DFT results

Crystal, Space group, Method, Shear modulus μ [GPa], Elastic modulus [GPa], observed
Fe₃Ni₆Ga, Cmmm, r²SCAN, 85, 223, -
Cs3AlTe3, P21/c, r2SCAN+rVV10, 6, 15, -
La₂C₂Se, C2/c, PBEsol, 33, 86, -
BaHf₇RuO₁₆, P1, r²SCAN, 81, 212, -
β-MoB, Cmcm, r²SCAN, 207, 512, "MoB (α, I41/amd): Young's modulus = 345 GPa (298 K)"
MoPd₃, R3̄m, r²SCAN, 55, 151, -
Mg3NiGa3, C2/m, r²SCAN, 29, 77, -
GdSeI, Pmmn, r2SCAN+rVV10, 14, 34, -
K₃SmCl₆, R3, r2SCAN+rVV10, 6, 15, -
L12 VRh₃, -, r²SCAN, 170, 425, -
Ca₂ZnAsN, P4/mmm, r²SCAN, 57, 137, -
LiPtIn₄, I4/mcm, r2SCAN+rVV10, 19, 52, -
CaMn(CO3)2, R-3, r²SCAN, 39, 102, -
RbGaSn₃, I4mm, r2SCAN+rVV10, 17, 45, -
SrPt₃Al₂, P6/mmm, r²SCAN, 75, 192, -
Rh18B11, P1, r²SCAN, 73, 200, -